1. Cd1 Ru3 Ta8 (P4/mmm): PBEsol lowest optical phonon frequency at Γ (imaginary shown as negative) 42.63 1/cm
2. Ga1 Ge4 La4 Sn1 (P4/m): PET-OMat-S (machine-learned potential) lowest optical phonon frequency at Γ (imaginary shown as negative) 48.13 1/cm
3. S2 Se2 Sn1 V1 (P-3m1): r2SCAN+rVV10 lowest optical phonon frequency at Γ (imaginary shown as negative) 26.77 1/cm
4. Nb1 O6 Sr2 Zr1 (I4/m): PBEsol lowest optical phonon frequency at Γ (imaginary shown as negative) -52.38 1/cm